DFT results

## FeB-type HfB [Pnma], dilute W solute
DFT-r2SCAN results
solution energy of W: 0.37 eV
heat of solution of tungsten at its solubility limit: 0.62 eV
volume change per W solute atom: -7.0 Å3

## nickel palladium silicide (Ni7PdSi8) [P-1], dilute-limit W incorporation
DFT-r2SCAN results
solution energy of W: 0.73 eV
heat of solution of tungsten at its solubility limit: 1.46 eV
volume change per W solute atom: 2.2 Å3